DFT results

Task: estimate the transition-state theory on r2SCAN+rVV10 result for NH3 adsorbed on a full inhibitor layer of bis(dimethylamino)dimethylsilane (bound by SiMe2(NMe2)2 + H* → SiC4H12N* + C2H7N; 0.7 per nm²) on methyl-functionalized amorphous SiO₂ (model of SiOCH) with 2.8 Si-CH₃/nm² and 1.4 OH/nm² (simulation cell cross-section 1.45 nm²) (remark: this method missed its lab check on layers' densities and losses; one patch of a glass that a learned potential made; the slab may have a lower form).
Answer: activation energy of non-dissociative desorption at 250 °C (Arrhenius) 0.25 eV, log10 of the prefactor of molecular desorption in s⁻¹ at 250 °C 14.1, base-10 logarithm of the rate constant for desorption of the intact molecule in s⁻¹ at 150 °C 11.1, base-10 logarithm of the rate constant for desorption of the intact molecule in s⁻¹ at 250 °C 11.6, base-10 logarithm of the rate constant for desorption of the intact molecule in s⁻¹ at 350 °C 12.0 and base-10 logarithm of the rate constant for desorption of the intact molecule in s⁻¹ at 450 °C 12.3